DFT results

NbSiTa in Fmmm, orthorhombic was studied in LDA, where its density of states within about 0.2 eV of the Fermi energy equals 0.629 states/eV per atom.

LaNi2P2 in I4/mmm, tetragonal (on the lattice of ZrNi2P2) was studied in HSE06, where its density of states within about 0.2 eV of the Fermi energy equals 0.203 states/eV per atom.

Within r²SCAN+SOC, RuSi2Zr2 in Immm, orthorhombic (+0.5% uniaxial strain along [001]) is found to have a density of states within about 0.2 eV of the Fermi energy of 0.517 states/eV per atom, a strain energy of 0.377 meV per atom and an axial stress under uniaxial loading (tensile positive) of 1.421 GPa.

Within HSE06+D3(BJ), HfPbSe3Te in P3m1, trigonal is found to have a density of states within about 0.2 eV of the Fermi energy of 0.110 states/eV per atom.

Within vdW-DF3-opt2, AgMgSr in P4/nmm, tetragonal is found to have a density of states within about 0.2 eV of the Fermi energy of 0.659 states/eV per atom.

Within r²SCAN, MgPdPtSn in Pmmm, orthorhombic is found to have a density of states within about 0.2 eV of the Fermi energy of 0.338 states/eV per atom, a Fermi velocity averaged over the Fermi surface of 8.958 10⁵ m/s, a polarization-averaged intraband plasma energy of 7.183 eV and a direction-averaged ρλ of 9.966 10⁻¹⁶ Ω m².

Au5Cu in P4/mmm was studied in MS-PBEl, where its density of states within about 0.2 eV of the Fermi energy equals 0.306 states/eV per atom.

LaNi2OP in Cmcm, orthorhombic was studied in LDA, where its density of states within about 0.2 eV of the Fermi energy equals 0.466 states/eV per atom.

BNi2 in P6_3/mmc, hexagonal was studied in r²SCAN, where its density of states within about 0.2 eV of the Fermi energy equals 0.617 states/eV per atom.

Within vdW-DF-cx, TaNb3Se2 in P4mm is found to have a density of states within about 0.2 eV of the Fermi energy of 0.601 states/eV per atom.

Ti3Ir2NiSi3 in P-62m was studied in HSE06, where its density of states within about 0.2 eV of the Fermi energy equals 0.618 states/eV per atom.

Ti in P6/mmm, hexagonal (+0.75% uniaxial strain along [0001]) was studied in HSE06, where its density of states within about 0.2 eV of the Fermi energy equals 0.447 states/eV per atom, its Fermi velocity averaged over the Fermi surface equals 2.234 10⁵ m/s, its strain energy equals 1.040 meV per atom and its axial stress under uniaxial loading (tensile positive) equals 2.177 GPa.

Within PBEsol, Y4Zr in I4/m, tetragonal is found to have a density of states within about 0.2 eV of the Fermi energy of 1.300 states/eV per atom, a polarization-averaged intraband plasma energy of 3.462 eV, a basal-plane Drude plasma energy ħω_p of 3.588 eV, an unscreened plasma frequency along c of 3.197 eV, a direction-averaged ρλ of 13.94 10⁻¹⁶ Ω m² and a basal-plane resistivity scaling figure of merit (ρ0λ) of 13.01 10⁻¹⁶ Ω m².

Within BEEF-vdW, AgPt5Ta2 in P4/mmm, tetragonal is found to have a density of states within about 0.2 eV of the Fermi energy of 0.428 states/eV per atom.

Within PBEsol, LuCoIn5 in P4/mmm is found to have a density of states within about 0.2 eV of the Fermi energy of 0.362 states/eV per atom, a GH of 38.29 GPa, an isotropic Young's modulus in the Voigt–Reuss–Hill (VRH) scheme of 99.03 GPa, an elastic stiffness constant C11 of 135.0 GPa, an elastic stiffness constant C12 of 47.16 GPa and an elastic stiffness constant C13 of 54.91 GPa.

Within rMS-RPBEl, AgNi2Ta in I4/mmm, tetragonal is found to have a density of states within about 0.2 eV of the Fermi energy of 0.873 states/eV per atom and a Fermi velocity averaged over the Fermi surface of 2.224 10⁵ m/s.

Within optB88-vdW, Nb2WCN2 in Amm2 (+1.5% shear strain between [010] and [001]) is found to have a density of states within about 0.2 eV of the Fermi energy of 0.179 states/eV per atom, a strain energy of 1.434 meV per atom and a shear stress τ of 2.863 GPa.

CrFeHf2Mn2 in C2/m, monoclinic was studied in vdW-DF-cx (remark: doubtful), where its density of states within about 0.2 eV of the Fermi energy equals 0.831 states/eV per atom, its spin polarisation near the Fermi level equals 17.34 % and its largest local magnetic moment (spin contribution) equals 1.634 μ_B.

Within r²SCAN+rVV10, Fe4PdZr in F-43m, cubic is found to have a density of states within about 0.2 eV of the Fermi energy of 0.753 states/eV per atom, a spin polarisation near the Fermi level of -66.95 % and a largest local magnetic moment (spin contribution) of 2.663 μ_B.

Within SCAN, Ta5ZrCN2 in P3m1 is found to have a density of states within about 0.2 eV of the Fermi energy of 0.365 states/eV per atom.

Within PBEsol, Hf2OTi2 in P-3m1, trigonal is found to have a density of states within about 0.2 eV of the Fermi energy of 0.841 states/eV per atom.

MnP-type NiSi in Pnma, orthorhombic (+4.5% biaxial strain in the (001) plane, other dimensions held) was studied in optB86b-vdW, where its density of states within about 0.2 eV of the Fermi energy equals 0.278 states/eV per atom, its strain energy equals 54.33 meV per atom and its average in-plane stress (tensile positive) equals 14.44 GPa.

GaTi5 in Cmmm, orthorhombic (+3% uniaxial strain along [001]) was studied in r²SCAN+SOC, where its density of states within about 0.2 eV of the Fermi energy equals 1.234 states/eV per atom, its strain energy equals 3.810 meV per atom and its axial stress under uniaxial loading (tensile positive) equals 2.360 GPa.

Within PBEsol, Pd3Rh in Pm-3m, cubic (on the lattice of Pd3Ag) is found to have a density of states within about 0.2 eV of the Fermi energy of 1.976 states/eV per atom, a polarization-averaged intraband plasma energy of 7.118 eV and a direction-averaged ρλ of 4.305 10⁻¹⁶ Ω m².